{"formula": "gas-phase protolysis Pt(acac)2 + CH3OH → Pt(CH3O)(acac) + Hacac", "case": "Hacac: acetylacetone (enol), acac: acetylacetonate", "xc": "collision-limit rate theory on PW6B95-D3(BJ)//ωB97X-D3(BJ)", "remark": "the same calculation in ωB97M-V missed its lab check on rates; no saddle was found, and the real rate may be far lower", "log10 of an upper bound on the high-pressure-limit rate coefficient in cm³ molecule⁻¹ s⁻¹ at 100 °C": -34.2, "log10 of an upper bound on the high-pressure-limit rate coefficient in cm³ molecule⁻¹ s⁻¹ at 200 °C": -28.3, "log10 of an upper bound on the high-pressure-limit rate coefficient in cm³ molecule⁻¹ s⁻¹ at 300 °C": -24.5, "log10 of an upper bound on the high-pressure-limit rate coefficient in cm³ molecule⁻¹ s⁻¹ at 400 °C": -21.8}
{"formula": "gas-phase oxidative addition Ir(hfac)(CO) + SiH4 → IrH(SiH3)(hfac)(CO)", "case": "hfac: hexafluoroacetylacetonate", "xc": "collision theory for hard spheres 5 Å across", "remark": "not checked against measurements; no saddle was found, and the real rate may be far lower; may be far slower at low pressure", "log10 of an upper bound on the high-pressure-limit rate coefficient in cm³ molecule⁻¹ s⁻¹ at 100 °C": -9.4, "log10 of an upper bound on the high-pressure-limit rate coefficient in cm³ molecule⁻¹ s⁻¹ at 200 °C": -9.3, "log10 of an upper bound on the high-pressure-limit rate coefficient in cm³ molecule⁻¹ s⁻¹ at 300 °C": -9.3, "log10 of an upper bound on the high-pressure-limit rate coefficient in cm³ molecule⁻¹ s⁻¹ at 400 °C": -9.3}
{"formula": "exchange reaction MoO2Br2(g) + Al(CH3)2Cl(g) → MoO2BrCl(g) + Al(CH3)2Br(g)", "xc": "collision-limit rate theory on PW6B95-D3(BJ)//ωB97X-D3(BJ)", "remark": "not checked against measurements; no saddle was found, and the real rate may be far lower", "log10 of an upper bound on the high-pressure-limit rate coefficient in cm³ molecule⁻¹ s⁻¹ at 100 °C": -10.3, "log10 of an upper bound on the high-pressure-limit rate coefficient in cm³ molecule⁻¹ s⁻¹ at 200 °C": -10.1, "log10 of an upper bound on the high-pressure-limit rate coefficient in cm³ molecule⁻¹ s⁻¹ at 300 °C": -10.0, "log10 of an upper bound on the high-pressure-limit rate coefficient in cm³ molecule⁻¹ s⁻¹ at 400 °C": -9.9}
{"formula": "exchange reaction CoCl2(g) + Al(CH3)3(g) → Co(CH3)Cl(g) + Al(CH3)2Cl(g)", "xc": "collision-limit rate theory on PBE0-D3(BJ)//ωB97X-D3(BJ)", "remark": "not checked against measurements; no saddle was found, and the real rate may be far lower; the pair may be trapped as a complex", "log10 of an upper bound on the high-pressure-limit rate coefficient in cm³ molecule⁻¹ s⁻¹ at 100 °C": -9.5, "log10 of an upper bound on the high-pressure-limit rate coefficient in cm³ molecule⁻¹ s⁻¹ at 200 °C": -9.4, "log10 of an upper bound on the high-pressure-limit rate coefficient in cm³ molecule⁻¹ s⁻¹ at 300 °C": -9.4, "log10 of an upper bound on the high-pressure-limit rate coefficient in cm³ molecule⁻¹ s⁻¹ at 400 °C": -9.4}
{"formula": "exchange reaction MoI4(g) + AlCl3(g) → MoClI3(g) + AlCl2I(g)", "xc": "collision-limit rate theory on ωB97M-V//ωB97X-D3(BJ)", "remark": "not checked against measurements; no saddle was found, and the real rate may be far lower", "log10 of an upper bound on the high-pressure-limit rate coefficient in cm³ molecule⁻¹ s⁻¹ at 100 °C": -10.8, "log10 of an upper bound on the high-pressure-limit rate coefficient in cm³ molecule⁻¹ s⁻¹ at 200 °C": -10.3, "log10 of an upper bound on the high-pressure-limit rate coefficient in cm³ molecule⁻¹ s⁻¹ at 300 °C": -10.0, "log10 of an upper bound on the high-pressure-limit rate coefficient in cm³ molecule⁻¹ s⁻¹ at 400 °C": -9.8}
{"formula": "exchange reaction MoO2Br2(g) + AlCl3(g) → MoO2BrCl(g) + AlBrCl2(g)", "xc": "collision-limit rate theory on CCSD(T)//ωB97X-D3(BJ)", "remark": "not checked against measurements; no saddle was found, and the real rate may be far lower", "log10 of an upper bound on the high-pressure-limit rate coefficient in cm³ molecule⁻¹ s⁻¹ at 100 °C": -10.2, "log10 of an upper bound on the high-pressure-limit rate coefficient in cm³ molecule⁻¹ s⁻¹ at 200 °C": -9.9, "log10 of an upper bound on the high-pressure-limit rate coefficient in cm³ molecule⁻¹ s⁻¹ at 300 °C": -9.8, "log10 of an upper bound on the high-pressure-limit rate coefficient in cm³ molecule⁻¹ s⁻¹ at 400 °C": -9.7}
{"formula": "gas-phase HCl activation by Ru(CO)3 through oxidative addition to yield RuHCl(CO)3", "xc": "collision theory for hard spheres 5 Å across", "remark": "not checked against measurements; no saddle was found, and the real rate may be far lower; may be far slower at low pressure", "log10 of an upper bound on the high-pressure-limit rate coefficient in cm³ molecule⁻¹ s⁻¹ at 100 °C": -9.4, "log10 of an upper bound on the high-pressure-limit rate coefficient in cm³ molecule⁻¹ s⁻¹ at 200 °C": -9.3, "log10 of an upper bound on the high-pressure-limit rate coefficient in cm³ molecule⁻¹ s⁻¹ at 300 °C": -9.3, "log10 of an upper bound on the high-pressure-limit rate coefficient in cm³ molecule⁻¹ s⁻¹ at 400 °C": -9.3}
{"formula": "the gas-phase ligand exchange AlF3 + AlCl3 → AlClF2 + AlCl2F", "xc": "collision-limit rate theory on PW6B95-D3(BJ)//ωB97X-D3(BJ)", "remark": "not checked against measurements; no saddle was found, and the real rate may be far lower; the pair may be trapped as a complex", "log10 of an upper bound on the high-pressure-limit rate coefficient in cm³ molecule⁻¹ s⁻¹ at 100 °C": -9.5, "log10 of an upper bound on the high-pressure-limit rate coefficient in cm³ molecule⁻¹ s⁻¹ at 200 °C": -9.5, "log10 of an upper bound on the high-pressure-limit rate coefficient in cm³ molecule⁻¹ s⁻¹ at 300 °C": -9.5, "log10 of an upper bound on the high-pressure-limit rate coefficient in cm³ molecule⁻¹ s⁻¹ at 400 °C": -9.4}
{"formula": "reaction of NiCl2 with N2H4 to form Ni(NH2NH)Cl and HCl in the gas phase", "xc": "collision-limit rate theory on PBE0-D3(BJ)//ωB97X-D3(BJ)", "remark": "the same calculation in ωB97M-V missed its lab check on rates; no saddle was found, and the real rate may be far lower; a ground state's spin is unsure; the pair may be trapped as a complex", "log10 of an upper bound on the high-pressure-limit rate coefficient in cm³ molecule⁻¹ s⁻¹ at 100 °C": -15.7, "log10 of an upper bound on the high-pressure-limit rate coefficient in cm³ molecule⁻¹ s⁻¹ at 200 °C": -14.2, "log10 of an upper bound on the high-pressure-limit rate coefficient in cm³ molecule⁻¹ s⁻¹ at 300 °C": -13.1, "log10 of an upper bound on the high-pressure-limit rate coefficient in cm³ molecule⁻¹ s⁻¹ at 400 °C": -12.4}
{"formula": "gas-phase SiH2Cl2 activation by Co(CH2CHCH2)(CO)2 through oxidative addition to yield CoH(CH2CHCH2)(SiHCl2)(CO)2", "xc": "collision-limit rate theory on PW6B95-D3(BJ)//ωB97X-D3(BJ)", "remark": "the same calculation in ωB97M-V missed its lab check on rates; no saddle was found, and the real rate may be far lower; a species has a lower, rearranged form; may be far slower at low pressure; the bond is only partly broken in the product", "log10 of an upper bound on the high-pressure-limit rate coefficient in cm³ molecule⁻¹ s⁻¹ at 100 °C": -10.5, "log10 of an upper bound on the high-pressure-limit rate coefficient in cm³ molecule⁻¹ s⁻¹ at 200 °C": -11.5, "log10 of an upper bound on the high-pressure-limit rate coefficient in cm³ molecule⁻¹ s⁻¹ at 300 °C": -12.1, "log10 of an upper bound on the high-pressure-limit rate coefficient in cm³ molecule⁻¹ s⁻¹ at 400 °C": -12.5}
{"formula": "exchange reaction NbF5(g) + Zn(C2H5)2(g) → Nb(C2H5)F4(g) + Zn(C2H5)F(g)", "xc": "collision-limit rate theory on ωB97M-V//ωB97X-D3(BJ)", "remark": "not checked against measurements; no saddle was found, and the real rate may be far lower", "log10 of an upper bound on the high-pressure-limit rate coefficient in cm³ molecule⁻¹ s⁻¹ at 100 °C": -13.7, "log10 of an upper bound on the high-pressure-limit rate coefficient in cm³ molecule⁻¹ s⁻¹ at 200 °C": -12.7, "log10 of an upper bound on the high-pressure-limit rate coefficient in cm³ molecule⁻¹ s⁻¹ at 300 °C": -12.0, "log10 of an upper bound on the high-pressure-limit rate coefficient in cm³ molecule⁻¹ s⁻¹ at 400 °C": -11.5}
{"formula": "exchange reaction TiI4(g) + AlH3(g) → TiHI3(g) + AlH2I(g)", "xc": "collision-limit rate theory on r²SCAN-D4//ωB97X-D3(BJ)", "remark": "not checked against measurements; no saddle was found, and the real rate may be far lower; a second search found a slower path, over a saddle", "log10 of an upper bound on the high-pressure-limit rate coefficient in cm³ molecule⁻¹ s⁻¹ at 100 °C": -11.3, "log10 of an upper bound on the high-pressure-limit rate coefficient in cm³ molecule⁻¹ s⁻¹ at 200 °C": -10.4, "log10 of an upper bound on the high-pressure-limit rate coefficient in cm³ molecule⁻¹ s⁻¹ at 300 °C": -9.9, "log10 of an upper bound on the high-pressure-limit rate coefficient in cm³ molecule⁻¹ s⁻¹ at 400 °C": -9.6}
{"formula": "gas-phase ligand exchange ZnCl2 + Zn(C2H5)2 → Zn(C2H5)Cl + Zn(C2H5)Cl", "xc": "collision theory for hard spheres 5 Å across", "remark": "not checked against measurements; no saddle was found, and the real rate may be far lower; one step's saddle wasn't found in DFT", "log10 of an upper bound on the high-pressure-limit rate coefficient in cm³ molecule⁻¹ s⁻¹ at 100 °C": -9.6, "log10 of an upper bound on the high-pressure-limit rate coefficient in cm³ molecule⁻¹ s⁻¹ at 200 °C": -9.5, "log10 of an upper bound on the high-pressure-limit rate coefficient in cm³ molecule⁻¹ s⁻¹ at 300 °C": -9.5, "log10 of an upper bound on the high-pressure-limit rate coefficient in cm³ molecule⁻¹ s⁻¹ at 400 °C": -9.4}
{"formula": "protolytic cleavage of a ligand from AlF3 by CH3CH(CH3)OH yielding Al(CH3CH(CH3)O)F2 and HF in the gas phase", "xc": "collision-limit rate theory on r²SCAN-D4//ωB97X-D3(BJ)", "remark": "the same calculation in ωB97M-V missed its lab check on rates; no saddle was found, and the real rate may be far lower; the pair may be trapped as a complex", "log10 of an upper bound on the high-pressure-limit rate coefficient in cm³ molecule⁻¹ s⁻¹ at 100 °C": -15.9, "log10 of an upper bound on the high-pressure-limit rate coefficient in cm³ molecule⁻¹ s⁻¹ at 200 °C": -14.8, "log10 of an upper bound on the high-pressure-limit rate coefficient in cm³ molecule⁻¹ s⁻¹ at 300 °C": -14.1, "log10 of an upper bound on the high-pressure-limit rate coefficient in cm³ molecule⁻¹ s⁻¹ at 400 °C": -13.5}
{"formula": "reaction of IrCl3 with CH3OH to form Ir(CH3O)Cl2 and HCl in the gas phase", "xc": "collision-limit rate theory on r²SCAN-D4//ωB97X-D3(BJ)", "remark": "the same calculation in ωB97M-V missed its lab check on rates; no saddle was found, and the real rate may be far lower; a ground state's spin is unsure; needs a change of spin, so may be far slower; the pair may be trapped as a complex; a second search found a slower path, over a saddle; strong spin-orbit coupling is left out", "log10 of the upper limit to the high-pressure rate constant (cm³ molecule⁻¹ s⁻¹) for the singlet pathway at 100 °C": -14.2, "log10 of the upper limit to the high-pressure rate constant (cm³ molecule⁻¹ s⁻¹) for the singlet pathway at 200 °C": -13.5, "log10 of the upper limit to the high-pressure rate constant (cm³ molecule⁻¹ s⁻¹) for the singlet pathway at 300 °C": -13.0, "log10 of the upper limit to the high-pressure rate constant (cm³ molecule⁻¹ s⁻¹) for the singlet pathway at 400 °C": -12.7}
{"formula": "the gas-phase ligand exchange AlH(CH3)2 + Al(C2H5)3 → AlH(C2H5)(CH3) + Al(C2H5)2(CH3)", "xc": "collision theory for hard spheres 5 Å across", "remark": "not checked against measurements; no saddle was found, and the real rate may be far lower", "log10 of an upper bound on the high-pressure-limit rate coefficient in cm³ molecule⁻¹ s⁻¹ at 100 °C": -9.5, "log10 of an upper bound on the high-pressure-limit rate coefficient in cm³ molecule⁻¹ s⁻¹ at 200 °C": -9.4, "log10 of an upper bound on the high-pressure-limit rate coefficient in cm³ molecule⁻¹ s⁻¹ at 300 °C": -9.4, "log10 of an upper bound on the high-pressure-limit rate coefficient in cm³ molecule⁻¹ s⁻¹ at 400 °C": -9.4}